Computed values

When cubic MnIrPd6 (space group Fm-3m, no. 225) is calculated with r²SCAN, the mean Mn Bader volume is 10.7 Å^3, the mean Ir Bader volume is 16.7 Å^3 and the mean Pd Bader volume is 15.1 Å^3.

We ran r²SCAN on orthorhombic Pd5Cu6Au (space group Cmmm, no. 65) and found that its rigidity modulus is 51.4 GPa, its Young's modulus is 140 GPa, its Poisson's ratio (μ) is 0.36, its calculated density is 11.5 g/cm^3, its bulk modulus −V(∂P/∂V) is 172 GPa and its universal elastic anisotropy (AU) is 5.1.

We ran r²SCAN on monoclinic La2OS2 (space group P2_1/c, no. 14) and found that its average volume per atom is 23 A^3/atom.

We ran r²SCAN+rVV10 on rhombohedral SrCa8Bi6 (space group R-3, no. 148) and found that its nearest-neighbour bond length d(Ca–Bi) is 3.11 Å and its nearest-neighbour bond length d(Sr–Bi) is 3.50 Å.